Simulation summary

formula, space group, system, theory, remark, conduction band minimum below the vacuum level [eV], measured
ordered Sc0.8Al0.2N(010) surface, "Immm, #71", 8.9 Å film, DFT (r2SCAN), -, 3.03, -
ordered In0.5Ga0.5Se, "P3m1, #156", "nanosheet, 2 layers", r2SCAN+D4, doubtful, 4.59, -
TiSi2O6(001) surface, "C2/c, #15", 5.0 Å film, DFT (PBE), -, 6.71, -
PtSeTe(11-20) surface, "P3m1, #156", 3.9 Å film, DFT (PBE), -, 4.06, -
Cu2WP2Cl2, -, "Ta substituting for W in a sheet, 1 in 4", hybrid DFT (HSE06), doubtful, 4.00, -
ordered Ga0.5Al0.5P(11-20) surface, "P3m1, #156", 5.8 Å film, DFT (PBE), -, 4.51, -
tantalum pentoxide (Ta2O5), "Cmmm, #65", "(010) facet, 13.0 Å film", revPBE, -, 4.41, Ta2O5 (phase not stated): electron affinity = 3.3 eV
lithium gallium selenide (LiGaSe2), "R3m, #160", "(11-20) facet, 8.1 Å film", r2SCAN+D3(BJ), -, 4.33, -
wurtzite indium nitride(11-20) surface, -, 3.6 Å film, DFT (r2SCAN), -, 4.29, InN (P63mc): electron affinity = 5.8 eV (approximate value)
BiSbSe2Te, "R3m, #160", "nanosheet, 2 layers", PBE+D3(BJ), -, 4.73, -
ordered Ga0.75Al0.25As(010) surface, "Cm, #8", 4.1 Å film, DFT (PBE), -, 3.69, -
ScInAlN3, P3m1, "(11-20) surface, 9.4 Å film", PW91, -, 3.99, -
SnPtS4, "P2/m, #10", "nanosheet, 2 layers", r2SCAN+rVV10, -, 4.96, -
GeBi2Te4, R3m, "sheet, 1 layer", DFT-LDA, doubtful, 5.16, -
CsRbSnBr6(110) surface, "F-43m, #216", 3.9 Å film, PBE+D3(BJ), -, 4.26, -
InGaNAs, -, "(11-20)-oriented film, about 7 Å thick (on the ordered crystal's own axes), with Sb for the outermost As", DFT (r2SCAN), -, 4.40, -